AlB3N4 [Imm2]
functional: GFN1-xTB (tight binding)
remark: doubtful: it relaxed to a cell whose proportions differ from the given one's by over 8%
cell volume per atom: 11.6 A^3/atom

ordered Cd0.5Hg0.5I2 [P-4m2]
functional: MACE-MPA-0+D3(BJ) (machine-learned potential)
cell volume per atom: 40.1 A^3/atom